First-principles data

crystal & symmetry & case & method & remark & result \\
\hline
AlAuTe$_2$ & R$\bar{3}$m, rhombohedral & - & PET-OMat-S+D3(BJ) (machine-learned potential) & - & elastic stiffness c44 2.44 GPa; Poisson's ratio ν$_H$ in the Hill approximation 0.391 \\
Au$_3$PdTi$_2$ & P4mm, tetragonal & - & r2SCAN+SOC & - & N(E) within ~0.2 eV of E$_F$ 0.501 states/eV per atom \\
TiCd$_2$Se$_2$S$_2$ & Fmm2, orthorhombic & - & PET-OMAD-S (machine-learned potential) & - & cell volume per atom 26.3 Å3/atom \\
AgPt3 & Pmmm & - & PBEsol & - & N(E) within ~0.2 eV of E$_F$ 1.295 states/eV per atom; average band velocity magnitude at E$_F$ 2.978 10⁵ m/s; Hill-averaged shear modulus G$_H$ 60.43 GPa; E$_{Hill}$ 167.1 GPa; Poisson's ratio ν$_H$ in the Hill approximation 0.382; polycrystalline P-wave velocity 4.108 km/s \\
Zn$_2$GeTe$_4$ & I$\bar{4}$2m, tetragonal & +1.5% [100] uniaxial strain & r2SCAN & without LO-TO splitting & maximum zone-center phonon frequency (no LO-TO splitting) 225 cm^-1 \\
aluminium monoselenide & C2/m, monoclinic & - & r2SCAN+D3(BJ) & - & ΔH$_f$ -0.75 eV/atom \\
Ir2Ni & P-3m1 & -2% uniaxial strain along [11-20] & r2SCAN & - & N(E) within ~0.2 eV of E$_F$ 1.083 states/eV per atom; average band velocity magnitude at E$_F$ 4.468 10⁵ m/s; spin polarization near the Fermi level -23.04 %; largest atomic spin magnetic moment 0.554 μ_B; energy relative to the unstrained structure 8.758 meV/atom; axial stress under uniaxial loading (tensile positive) -11.06 GPa \\
TaTl$_2$KO$_4$ & Cm, monoclinic & ε$_{biax}$ = -1.5% in the (001) plane, all other strains zero & r2SCAN & without LO-TO splitting & maximum zone-center phonon frequency (no LO-TO splitting) 853 cm^-1 \\